First-principles data

(101) surface of α-cristobalite SiO2 with 4.9 Q³ silanols per nm², reaction Mg-O-H* + LaCp3 → Mg-O-La(C5H5)2* + CpH (next cycle's ligand exchange; following O-H* + MgCp2 → O-Mg(C5H5)* + CpH and then O-Mg(C5H5)* + H2O → O-Mg(OH)* + CpH; the grafted Mg is bonded to two O and one OH of the surface), lateral cell size 1.63 nm² / RPBE//r²SCAN+rVV10 (remark: r2SCAN+rVV10 missed its lab check on barriers; the reference surface relaxed to a lower form; the starting fragment isn't quite the equation's) / transition-state energy above the adsorbed reactants 0.47 eV / relative energy of the TS (separated reactants = 0) 0.92 eV / transition-state energy relative to the adsorbed products 0.84 eV / effective barrier with desorption included (largest climb from any state to a later one along the reaction path) 0.92 eV